Calculated properties

tetragonal (P42/nmc) HfO2 with Al on 3.12% of the cation sites, Y on 3.12% of the cation sites and compensating vacancies on 1.56% of the O sites, stress-free, one quasi-random Hf30AlYO63 cell by r²SCAN+rVV10 (remark: the tetragonal cell is distorted, and is tetragonal only on average) => average QTAIM atomic charge of Al 2.57 e, average QTAIM atomic charge of Hf 2.73 e, average QTAIM atomic charge of Y 2.26 e, average QTAIM atomic charge of O -1.38 e
layered hexagonal AlN co-doped with 16.7 cat% Zn and 16.7 cat% Si, held flat, epitaxially strained to the (0001) plane of the wurtzite phase at +1% biaxial strain, single Al32Zn8Si8N48 SQS by r²SCAN+rVV10 => average QTAIM atomic charge of Al 2.52 e, average QTAIM atomic charge of Zn 1.14 e, average QTAIM atomic charge of Si 3.16 e, average QTAIM atomic charge of N -2.40 e